Simulation summary

compound, case, method, remark, height of the middle anion above the metals' mean at s = 0.3 Å [Å], height of the middle anion above the metals' mean at s = 0.6 Å [Å], height of the middle anion above the metals' mean at s = 0.91 Å [Å], height of the middle anion above the metals' mean at s = 1.24 Å [Å], height of the middle anion above the metals' mean at s = 1.52 Å [Å], height of the middle anion above the metals' mean at s = 1.83 Å [Å]
1L-In₂S₃ (α-In₂Se₃ type), "at +1% biaxial strain, uniform polarization reversal at fixed lattice, starting with the fourfold metal below and sixfold above, s is the path length over all atoms", r²SCAN+rVV10, not checked against measurements, 0.38, 0.36, 0.32, 0.26, 0.20, 0.14